{"formula": "W (110), bare", "case": "reaction C11H26NSi* → C8H17* + C3H9NSi* at a full inhibitor layer of (dimethylamino)dimethyl(octyl)silane (bound by SiMe2(nOct)(NMe2) → SiC11H26N* + CH3*; 1.3 per nm²), supercell area of 1.48 nm²", "xc": "transition-state theory on rev-vdW-DF2//r2SCAN+rVV10", "remark": "r2SCAN+rVV10 missed its lab check on layers' densities and losses; an unconfirmed saddle; faster ways of decomposing weren't searched; the product can fall back, so it assumes a further step that takes 1 s; the products may lie far above their lowest places; the saddle may be that of another motion; with estimated vibrations", "log10 of the net rate per site in s⁻¹, ignoring competing reactions (150 °C)": 1.0, "log10 of the net rate per site in s⁻¹, ignoring competing reactions (250 °C)": 0.8, "log10 of the net rate per site in s⁻¹, ignoring competing reactions (350 °C)": 0.7, "log10 of the net rate per site in s⁻¹, ignoring competing reactions (450 °C)": 0.6}
{"formula": "F-terminated amorphous HfO2 (6.7 F nm⁻²)", "case": "MoCl5 adsorbed on a full inhibitor layer of butanethiol (bound by BuSH + F* → C4H9S* + HF; 4.2 per nm²), surface cell area 1.19 nm², p = 10 Pa", "xc": "transition-state theory on optB88-vdW//r2SCAN+rVV10", "remark": "not checked against measurements; one patch of a glass that a learned potential made; the slab has a lower form; with estimated vibrations", "log10 of the equilibrium fractional coverage by the intact molecule, ignoring reactions (400 °C)": -6.4}
{"formula": "Mo(110), with half a layer of O in threefold hollows (2×1)", "case": "reaction C4H9S* → C4H9* + S* at a full inhibitor layer of butanethiol (bound by BuSH → C4H9S* + ½ H2; 5.0 per nm²), 1.82 nm² cell", "xc": "transition-state theory on rev-vdW-DF2//r2SCAN+rVV10", "remark": "r2SCAN+rVV10 missed its lab check on layers' densities and losses; with estimated vibrations", "log10 of the rate constant of the forward reaction in s⁻¹ (250 °C)": 4.2}
{"formula": "Co (0001), bare", "case": "reaction C5H14NSi* → CH3* + C4H11NSi* at a full inhibitor layer of (dimethylamino)trimethylsilane (bound by SiMe3(NMe2) → SiC5H14N* + ½ H2; 2.0 per nm²), supercell area of 1.47 nm²", "xc": "r2SCAN+rVV10", "Bader charge of the reacting Si atom at the transition state [e]": 2.67, "Bader charge of the reacting C atom at the transition state [e]": -0.68, "Bader charge of the reacting N atom at the transition state [e]": -1.42}
{"formula": "bare Ru(0001)", "case": "tricarbonyl(trimethylenemethane)ruthenium adsorbed on a full inhibitor layer of 1-octanethiol (bound by OctSH → C8H17S* + ½ H2; 5.7 per nm²), 1.57 nm² cell", "xc": "rev-vdW-DF2//r2SCAN+rVV10", "remark": "not checked against measurements", "molecular adsorption energy (negative if bound) [eV]": -0.26}
{"formula": "Cu (111), bare", "case": "reaction Ru(dmpd)2 → Ru(dmpd)* + dmpd* (Ru(dmpd)2 = bis(2,4-dimethylpentadienyl)ruthenium) at a full inhibitor layer of butanethiol (bound by BuSH → C4H9S* + ½ H2; 6.1 per nm²), surface cell area 1.48 nm², p = 10 Pa", "xc": "transition-state theory on rev-vdW-DF2//r2SCAN+rVV10", "remark": "not checked against measurements; a surface atom is drawn up, over an unknown barrier; from a constrained structure, not a true saddle; with estimated vibrations", "log10 of the rate constant of the reaction from the adsorbed state in s⁻¹ (250 °C)": -25.1}
{"formula": "Si0.5Ge0.5(100)-p(2×2) (bare surface, buckled dimers)", "case": "Si3H8 adsorbed, supercell area of 1.22 nm²", "xc": "optB88-vdW//r2SCAN+rVV10", "remark": "not checked against measurements; one random arrangement of the alloy", "molecular adsorption energy (negative if bound) [eV]": -0.84}
{"formula": "Co native oxide surface model: wurtzite CoO(0001), 5.7 OH/nm², all bridging", "case": "reaction Ru(tmm)(CO)3 → C7H5O3Ru* + H* (by C-H scission, and then H2O leaves to the gas; Ru(tmm)(CO)3 = tricarbonyl(trimethylenemethane)ruthenium) at a full inhibitor layer of 3-hexyne (bound by hexyne + H* → C6H11*; 2.8 per nm²), less one molecule per cell,, supercell area of 1.40 nm²", "xc": "r2SCAN+rVV10", "remark": "not checked against measurements", "reaction energy (from the separated reactants to the adsorbed products) [eV]": 0.04, "reaction energy (from the separated reactants to the separated products) [eV]": 0.87}